DFT results

Ru (P63/mmc), jump of one solute Mn atom into a neighboring Ru vacancy, 2.64 Å jump with fractional vector 0.33, 0.67, 0.5 / PBEsol + a wind-force scattering model (remark: the same calculation in r2SCAN missed its lab check; its sign is often wrong in transition metals) / wind effective valence times resistivity, K, with the current parallel to the atomic jump (negative sign for a wind force along the electron flow): 43 μΩ·cm
Ag (Fm-3m), hop of a single Ta impurity into an adjacent Ag vacancy, 2.9 Å hop along (0, 0.5, 0.5) in fractional coordinates / PBEsol + a wind-force scattering model (remark: the same calculation in r2SCAN missed its lab check; not relaxed in its magnetic state) / wind effective valence times resistivity, K, with the current parallel to the atomic jump (negative sign for a wind force along the electron flow): -979 μΩ·cm
molybdenum silicide (Mo5Si3) (I4/mcm), single Mo self-diffusion hop by the vacancy mechanism, Mo(16k) → Mo(4b) hop, distance 3.02 Å, jump vector (0.28, 0.08, 0.25) in fractional coordinates / RPBE + a wind-force scattering model (remark: the same calculation in r2SCAN missed its lab check; the calculated sign isn't robust; its sign is often wrong in transition metals) / wind effective valence times resistivity, K, with the current parallel to the atomic jump (negative sign for a wind force along the electron flow): 45 μΩ·cm
Ir (Fm-3m), hop of a single Rh impurity into an adjacent Ir vacancy, 2.72 Å hop along (0, 0.5, 0.5) in fractional coordinates / LAK + a wind-force scattering model (remark: the same calculation in r2SCAN missed its lab check; the calculated sign isn't robust; its sign is often wrong in transition metals) / wind effective valence times resistivity, K, with the current parallel to the atomic jump (negative sign for a wind force along the electron flow): -5 μΩ·cm
ZrAl (Cmcm), jump of one host Zr atom into a neighboring Zr vacancy, 4.08 Å jump with fractional vector 0, 0.32, 0.5 / LAK + a wind-force scattering model (remark: the same calculation in r2SCAN missed its lab check; its sign is often wrong in transition metals) / wind effective valence times resistivity, K, with the current parallel to the atomic jump (negative sign for a wind force along the electron flow): -230 μΩ·cm
Nb (Im-3m), hop of a single W impurity into an adjacent Nb vacancy, 2.86 Å hop along (0.5, 0.5, 0.5) in fractional coordinates / LAK + a wind-force scattering model (remark: the same calculation in r2SCAN missed its lab check; its sign is often wrong in transition metals) / wind effective valence times resistivity, K, with the current parallel to the atomic jump (negative sign for a wind force along the electron flow): 121 μΩ·cm
Mo (Im-3m), hop of a single Mg impurity into an adjacent Mo vacancy, 2.73 Å hop along (0.5, 0.5, 0.5) in fractional coordinates / r2SCAN + a wind-force scattering model (remark: this method missed its lab check; the calculated sign isn't robust; its sign is often wrong in transition metals) / wind effective valence times resistivity, K, with the current parallel to the atomic jump (negative sign for a wind force along the electron flow): 19 μΩ·cm
W (Im-3m), hop of a single Mg impurity into an adjacent W vacancy, 2.74 Å hop along (0.5, 0.5, 0.5) in fractional coordinates / RPBE + a wind-force scattering model (remark: the same calculation in r2SCAN missed its lab check; the calculated sign isn't robust; its sign is often wrong in transition metals) / wind effective valence times resistivity, K, with the current parallel to the atomic jump (negative sign for a wind force along the electron flow): 4 μΩ·cm
Ta (Im-3m), hop of a single Zn impurity into an adjacent Ta vacancy, 2.86 Å hop along (0.5, 0.5, 0.5) in fractional coordinates / RPBE + a wind-force scattering model (remark: the same calculation in r2SCAN missed its lab check; its sign is often wrong in transition metals) / wind effective valence times resistivity, K, with the current parallel to the atomic jump (negative sign for a wind force along the electron flow): 65 μΩ·cm
Au (Fm-3m), hop of a single Cr impurity into an adjacent Au vacancy, 2.92 Å hop along (0, 0.5, 0.5) in fractional coordinates / r2SCAN + a wind-force scattering model (remark: this method missed its lab check) / wind effective valence times resistivity, K, with the current parallel to the atomic jump (negative sign for a wind force along the electron flow): -65 μΩ·cm
Pt-Al compound Pt2Al3 (P-3m1), single Pt self-diffusion hop by the vacancy mechanism, 4.23 Å hop along (0.33, 0.67, 0.67) in fractional coordinates / r2SCAN + a wind-force scattering model (remark: this method missed its lab check; its sign is often wrong in transition metals; the jump passes through an intermediate minimum) / wind effective valence times resistivity, K, with the current parallel to the atomic jump (negative sign for a wind force along the electron flow): -336 μΩ·cm / electron-wind coefficient K = Z*_wind ρ for current along c (negative for a push along the electron flow): -223 μΩ·cm / electron wind force coefficient K, ρZ*_wind, for I ⊥ c axis (negative if the atom is driven along the electron flow): -568 μΩ·cm
Rh (Fm-3m), hop of a single Ge impurity into an adjacent Rh vacancy, 2.69 Å hop along (0, 0.5, 0.5) in fractional coordinates / RPBE + a wind-force scattering model (remark: the same calculation in r2SCAN missed its lab check; its sign is often wrong in transition metals) / wind effective valence times resistivity, K, with the current parallel to the atomic jump (negative sign for a wind force along the electron flow): 58 μΩ·cm